DFT results

A (11-20) slab of B2NP [R3m] (thickness t = 7.2 Å) was studied in LDA, where its electron affinity equals 5.09 eV.

Within r2SCAN, a (1 1 0) slab of cubic AlP (thickness t = 13.6 Å) is found to have an electron affinity of 4.64 eV.

Within HSE06, the (010) surface of orthorhombic CsPbBr3 [Pnma] (6.8 Å film) is found to have an electron affinity of 2.07 eV.

A (1 0 0) slab of ordered In0.4Al0.6P [Imm2] (thickness t = 4.0 Å) was studied in HSE06, where its electron affinity equals 3.57 eV.

Within PBEsol+D3, a sheet of tetradymite-type Sb2SeTe2 [R-3m] (2 layers) is found to have an electron affinity of 4.24 eV.

A (11-20) slab of InAlCTe [R3m] (thickness t = 7.2 Å) was studied in PBE, where its electron affinity equals 4.18 eV.

Within PBE, a (1 0 0) slab of IrSbTe [Pca21] (thickness t = 12.8 Å) is found to have an electron affinity of 4.59 eV.

A (0 1 0) slab of GaAl2P3 [Cc] (thickness t = 5.8 Å) was studied in PBE+D3(BJ), where its electron affinity equals 5.13 eV.

A (1 1 0) slab of zinc-blende BP [F-43m] (thickness t = 6.4 Å) was studied in LDA, where its electron affinity equals 5.43 eV.

A (11-20) slab of In4NP3 [R3m] (thickness t = 10.2 Å) was studied in PBE, where its electron affinity equals 4.60 eV.

A 2D slab of AlOCl [Pmmn] (2L) was studied in PBE+D3(BJ), where its electron affinity equals 2.00 eV.

A sheet of MoSTe was studied in HSE06 (remark: doubtful), where its electron affinity equals 4.61 eV.